Sc3GeTe2 [Immm]
functional: HSE06
formation energy: -1.2 eV per atom

TiVP [Pmmn, No. 59]
functional: rVV10
remark: doubtful: it includes the strain energy of another functional's geometry
formation energy: -0.9 eV per atom

HfZrCSb [P-6m2, No. 187]
functional: r2SCAN+D3(BJ)-ATM+SOC
formation energy: -0.9 eV per atom

VMoS2Se2 [P-6m2, No. 187]
functional: r2SCAN+rVV10
lowest optical phonon frequency at Γ (imaginary shown as negative): 30.03 cm-1